Computed values

crystal	space group	theory	result
MgPd4Zn2Ga	Cmmm	r2SCAN	density ρ 9.345 g/cc; ⟨dNN⟩ 2.650 Å; a 5.798 Å; cell parameter along the b axis 17.46 Å; c-axis lattice parameter 6.850 Å
VSn2PtS8	P2/m	r2SCAN+rVV10	density ρ 4.941 g/cc; ⟨dNN⟩ 2.477 Å; a 6.197 Å; cell parameter along the b axis 3.554 Å; c-axis lattice parameter 11.29 Å; β (conventional cell) 90.07 deg
Ga2AsTe	P6_3/mmc, hexagonal	PBEsol	density ρ 6.655 g/cc; ⟨dNN⟩ 2.715 Å; a 3.868 Å; c-axis lattice parameter 13.17 Å; ⟨dNN⟩ (Ga site, 6-fold coordination) 2.780 Å
WOI3	C2/m	r2SCAN+rVV10	density ρ 6.465 g/cc; ⟨dNN⟩ 2.380 Å; a 14.35 Å; cell parameter along the b axis 3.794 Å; c-axis lattice parameter 12.37 Å; β (conventional cell) 117.6 deg
ScMnH5	C2/c, monoclinic	PBEsol	density ρ 3.655 g/cc; ⟨dNN⟩ 1.658 Å; a 5.047 Å; cell parameter along the b axis 6.285 Å; c-axis lattice parameter 6.016 Å; β (conventional cell) 91.54 deg
SrPb2Sb2	R-3m	r2SCAN	density ρ 6.976 g/cc; ⟨dNN⟩ 3.111 Å; a 4.595 Å; c-axis lattice parameter 29.12 Å; ⟨dNN⟩ (Pb site, 6-fold coordination) 3.370 Å
Be3HgS4	P-43m	r2SCAN	density ρ 4.329 g/cc; ⟨dNN⟩ 2.201 Å; a 5.149 Å; ⟨dNN⟩ (Be site, 4-fold coordination) 2.164 Å
Hg2Be3Se3Te2	Cm, monoclinic	HSE06	density ρ 6.507 g/cc; ⟨dNN⟩ 2.368 Å; a 13.39 Å; cell parameter along the b axis 3.996 Å; c-axis lattice parameter 9.976 Å; β (conventional cell) 118.4 deg
Fe6PbSi	R-3m, rhombohedral	PBEsol	density ρ 9.750 g/cc; ⟨dNN⟩ 2.355 Å; a 4.055 Å; c-axis lattice parameter 20.46 Å; ⟨dNN⟩ (Pb site, 14-fold coordination) 2.760 Å
NiZnAs	Pmn2_1, orthorhombic	r2SCAN	density ρ 7.537 g/cc; ⟨dNN⟩ 2.387 Å; a 3.830 Å; cell parameter along the b axis 6.428 Å; c-axis lattice parameter 7.122 Å; shortest Ni nearest-neighbor distance 2.342 Å
AlGa3P4	P3m1, trigonal	r2SCAN	density ρ 3.681 g/cc; ⟨dNN⟩ 2.360 Å; a 3.846 Å; c-axis lattice parameter 12.68 Å; ⟨dNN⟩ (Al site, 4-fold coordination) 2.363 Å
Co4PtGe4	I4/mmm, tetragonal	PBEsol	density ρ 10.46 g/cc; ⟨dNN⟩ 2.488 Å; a 7.901 Å; c-axis lattice parameter 3.671 Å; ⟨dNN⟩ (Ge site, 12-fold coordination) 2.643 Å